Compound & Space group & Theory & Mean distance from the Tl site to its 8 nearest neighbours [Å] \\
\hline
Cu2H3O10S2Tl & C2/m & r²SCAN & 2.859 \\
AlCl4Hg2Tl & Cm & PBEsol & 3.238 \\